Computed values

Formula	Case	Theory	Remark	¹⁷O NMR quadrupolar coupling parameter C_Q [MHz]
amorphous InGaZnO4 (cooled at 3 K/ps)	O atom (bonded to 2 In and 1 Ga; 2.53 Å from the defect) at interstitial H (charge -1; as a hydroxyl; nearest metals Ga at 2.3 Å, Ga at 2.5 Å, In at 2.7 Å, In at 2.9 Å and Ga at 2.9 Å)	HSE06 on r2SCAN geometries	such values missed their lab check; a learned potential made the glass; it may ionize in a larger cell; metals trap two of the electrons, and in HSE06 such forms are almost never as stable as charge +1; includes a lasting rearrangement of the glass	5.21